DFT results

With optB88-vdW//r2SCAN+rVV10, we obtain for WCl5 adsorbed on a full inhibitor layer of (dimethylamino)trimethylsilane (bound by SiMe3(NMe2) → SiC5H14N* + ½ H2; 2.0 per nm²), less one molecule per cell, on W(110) (clean surface) (1.48 nm² periodic slab model) (remark: not checked against measurements) a molecular adsorption energy (negative if bound) of -6.19 eV.

Calculations on gaseous Sr(iPrCp)2 with PBE0-D3(BJ) yield a shortest Sr-C distance, centre to ligand of 2.768 Å, a maximum centre–ligand Sr–C bond distance of 2.788 Å, an intrinsic atomic orbital charge on the central Sr of 1.90 e and a net Bader charge on the Sr center of 1.52 e.

With LAK on r2SCAN geometries, we obtain for an In atom (bonded to 6 O; to 5 O without the defect; 3.46 Å from the defect) at interstitial H (charge -1; as a hydroxyl; nearest metals Zn at 2.4 Å, Zn at 2.5 Å, Zn at 2.5 Å, Ga at 2.7 Å and In at 2.8 Å) in amorphous In-Ga-Zn oxide (In:Ga:Zn = 5:1:6) (remark: such values missed their lab check, which had only other elements; a learned potential made the glass; it may ionize in a larger cell; metals trap two of the electrons, and in HSE06 such forms are almost never as stable as charge +1; includes a lasting rearrangement of the glass) a quadrupole coupling constant C_Q of ¹¹⁵In of 259 MHz.

Calculations on a Zn atom (neighbours O at 1.92, 1.96, 2.11 and 2.20 Å; nearest metal Ga at 2.78 Å; 2.53 Å from the defect) at interstitial H (charge +1; as a hydroxyl; nearest metals Zn at 2.4 Å, Zn at 2.5 Å, Zn at 2.5 Å, In at 2.7 Å and Ga at 2.9 Å) in InGaZnO₄ in the amorphous state with LAK on r2SCAN geometries (remark: such values missed their lab check; a learned potential made the glass) yield a ⁶⁷Zn quadrupolar coupling constant C_Q of 30.5 MHz and an asymmetry η_Q of the quadrupole coupling tensor of 0.76.

Calculations on EtI adsorbed on dried amorphous SiO2, with strained, exposed Si and 1.4 free OH per nm² (coverage 0.69 per nm², intact) with r2SCAN+rVV10 (remark: one small patch, and a learned potential made the glass; the surface is metastable, as it has a lower form) yield a closest H···I hydrogen-bonding contact, surface O-H as donor of 2.72 Å, a largest change in I–C bond distance upon adsorption of 0.018 Å, a largest change in C–H bond distance upon adsorption of 0.006 Å and a largest C-C bond length change upon adsorption of -0.003 Å.

With B2GP-PLYP-D3(BJ)//ωB97X-D3(BJ), we obtain for fragmentation of a free CCl molecule into C⁺ + Cl⁻ by inelastic electron scattering (remark: not checked against measurements) a thermochemical threshold at 0 K of 11.84 eV.

Calculations on a Zn atom (neighbours O at 1.87, 1.91, 2.07 and 2.23 Å; H at 1.96 Å; nearest metal Zn at 2.88 Å; 1.96 Å from the defect) at an O vacancy holding two H (charge +1; as two H on metals; the missing O was bonded to 2 In, 1 Ga and 1 Zn; nearest metals In at 2.1 Å, In at 2.1 Å, Ga at 2.3 Å, Zn at 2.8 Å and Ga at 3.3 Å) in a-InGaZnO (In:Ga:Zn = 3:1:2) with HSE06 on r2SCAN geometries (remark: a learned potential made the glass; the isotropic part lacks core polarization; this form is never the stable one in HSE06) yield an isotropic HFCC of ⁶⁷Zn of -48.3 MHz, a zinc-67 principal hyperfine parameter A of smallest magnitude of -41.3 MHz, a zinc-67 principal hyperfine parameter A of intermediate magnitude of -45.3 MHz and a zinc-67 principal hyperfine parameter A of largest magnitude of -58.3 MHz.

Calculations on the formation of CH* and NH* from CHNH* on (101̄1)-oriented hexagonal MoSi₂ with a terminating Si layer with r2SCAN+rVV10//rev-vdW-DF2 (remark: not checked against measurements) yield a ΔE of reaction with adsorbates at infinite separation of -0.46 eV.

With r2SCAN with HSE06 band edges, we obtain for Zr replacing Ge (ZrGe) in rutile germanium dioxide (optimal growth conditions for doping, Zr at -5.92 eV and Ge at 0 eV on a chemical-potential scale where the pure elements are 0) (remark: not checked against measurements) a formation energy E_f of the defect with charge 0 for a Fermi level at the top of the valence band of 1.64 eV and a midgap formation energy of 1.64 eV.

Calculations on a He interstitial defect (Heᵢ) in monoclinic gallium oxide (in the lowest-energy configuration along its migration path) with HSE06 (remark: not checked against measurements) yield a lowest principal elastic dipole moment at charge 0 (positive sign: defect expands the lattice) of 2.3 eV, a P_2 (q = 0), elastic dipole tensor eigenvalue with P_1 ≤ P_2 ≤ P_3 (positive for expansion) of 5.8 eV and an elastic dipole tensor, max. principal value (q = 0, > 0 for expansion) of 7.4 eV.

With LAK on r2SCAN geometries, we obtain for an In atom (bonded to 6 O; to 5 O without the defect; 3.20 Å from the defect) at interstitial H (charge -1; as H on metal; nearest metals Zn at 1.6 Å, In at 1.9 Å, Zn at 2.4 Å, Zn at 2.7 Å and In at 2.8 Å) in amorphous ternary oxide containing indium and zinc in a mole ratio of 1 to 1 (remark: such values missed their lab check, which had only other elements; a learned potential made the glass; usually not the lowest form at this charge) a quadrupole coupling constant C_Q of ¹¹⁵In of -186 MHz.

With PBE0-D3(BJ)//ωB97X-D3(BJ), we obtain for the gas-phase dissociative ionization e⁻ + C3F8 → i-C3F7⁺ + F + 2 e⁻ (parent molecule: octafluoropropane) a thermochemical threshold at 0 K of 14.84 eV.

With r2SCAN, we obtain for Ga-doped layered hexagonal Al₀.₇₅Sc₀.₂₅N (25% of cation sites, layers held flat) (fully relaxed Al₂₄Sc₁₂Ga₁₂N₄₈ supercell, one special quasi-random structure) an a of 3.406 Å and a c-axis length of 4.363 Å.

With scalar-relativistic PBE0, we obtain for an isolated neutral As–Zr atom pair (lowest electronic state found, classical scattering, repulsive part of the potential, vs. center-of-mass energy) (remark: not checked against measurements) a MTCS at 100 eV of 4.52 Å², a MTCS at 300 eV of 2.78 Å², a MTCS at 1000 eV of 1.47 Å² and a MTCS at 3000 eV of 0.789 Å².

With rev-vdW-DF2 on r2SCAN+rVV10 geometries, we obtain for lone silver atom on a free-standing one-layer GaS membrane with one missing S atom in the top face (remark: the same calculation in r2SCAN+rVV10 missed its lab check) a −ΔE_ads at the most stable site, relative to the free atom of 1.63 eV, a saddle-point energy for permeation relative to the free atom of 0.38 eV, a relative energy of the deepest site (zero: adatom on pristine sheet) of -1.16 eV and an energy relative to an adatom on the pristine sheet at the transition state for passing through of 0.86 eV.

Calculations on a complex of an O monovacancy and N replacing O (VO–NO) in α-alumina (space group R3̄c, no. 167) (charge 0, spin 1/2, about C1 symmetry, nucleus: Al with 5 O at 1.85 to 1.94 Å, with the most spin) with HSE06 (remark: the isotropic part lacks core polarization) yield an isotropic hyperfine parameter a for ²⁷Al of 211 MHz and a ²⁷Al anisotropic hyperfine constant b (A∥ = a + 2b) of 16.3 MHz.

Calculations on wurtzite-structure AlN with an overall cation-site In fraction of 8.33% and the dopants placed only in every other basal plane (unstrained Al₄₄In₄N₄₈ supercell) with HSE06 (remark: the same calculation in r2SCAN+rVV10 missed its lab check) yield a thickness coupling coefficient kt² of 6.2 %.

With HSE06-D3(BJ)//r2SCAN+rVV10, we obtain for the etch step (*Si)SiH3 + *Si-H → *Si-*Si + SiH4(g), where the two that stay were already bonded before the step (SiH4 leaving, with a neighbour's H; once the site has reacted with 2 H2) on dimer-reconstructed Si(100)-(2×1) surface with each dimer atom capped by one H (in-plane supercell area: 1.18 nm2) (remark: r2SCAN+rVV10 missed its lab check on desorption; a better way to the gas may need less) a product desorption energy of 0.25 eV.

Calculations on a Zn atom (bonded to 4 O; 3.46 Å from the defect) at an O vacancy holding one H (charge -1; as H on metal; the missing O was bonded to 4 Zn; nearest metals Zn at 1.4 Å, Zn at 1.6 Å, Zn at 1.8 Å, Zn at 2.2 Å and Zn at 3.6 Å) in amorphous ternary oxide containing gallium and zinc in a mole ratio of 1 to 5 with r2SCAN (remark: not checked against measurements; a learned potential made the glass; metals trap two of the electrons, and in HSE06 such forms are almost never as stable as charge +1; without the cell's charged background, about 0.2 eV higher per unit of positive charge; with the core hole its sign may differ) yield an initial-state Zn 1s binding energy relative to the average for zinc in the defect-free film of -0.11 eV and an initial-state contribution to the Zn 1s binding energy shift, referenced to the same atom with no defect present of -0.07 eV.

With r2SCAN-D4//ωB97X-D3(BJ), we obtain for the gas-phase ion-pair formation e⁻ + Mo(NCMe) → Mo⁻ + MeCN⁺ + e⁻ (NCMe: acetonitrile) (remark: not checked against measurements) a thermochemical threshold at 0 K of 12.13 eV.

Calculations on gaseous Zn(allyl)⁻ (singlet, anion of: (allyl)zinc) with ωB97X-D3(BJ) yield a shortest Zn–C bond length (central atom to ligand) of 2.289 Å and a maximum Zn–C distance (central atom to ligand) of 3.667 Å.

With r2SCAN, we obtain for interstitial O near the interface of amorphous SiO2 on amorphous InGaZnO4 (1.7 Å into the amorphous InGaZnO4 from interface 2, bonded to 1 O at charge +2, bonded to 1 Ga + 1 In + 1 Zn at charge -2) (remark: one site in one model; not converged with the cell's size; the same calculation in HSE06 missed its lab check) an effective electron correlation energy, U_eff, of the defect in charge state 0 of 1.12 eV and an effective electron correlation energy, U_eff, of the defect in charge state -1 of -0.66 eV.

With PBE0-D3(BJ)//ωB97X-D3(BJ), we obtain for the DEA reaction of an isolated Pt(OAc) molecule yielding Pt⁻ and neutral OAc (remark: not checked against measurements) a thermochemical threshold at 0 K of 0.94 eV.

With r2SCAN, we obtain for the bcc Mo(110) / 4 atomic planes of hcp Ti(0001) / hcp Ru(0001) junction (lowest layer named first, shared in-plane supercell holding 11:10:12 surface cells, peak strain 3.6%, angle between close-packed rows across the lower interface 0°, across the upper 28°) (remark: an idealized interface) an interlayer spacing at the Ti/top Ru interface of 2.15 Å and a shortest Ti–Ru bond length at the upper Ti/Ru interface of 2.35 Å.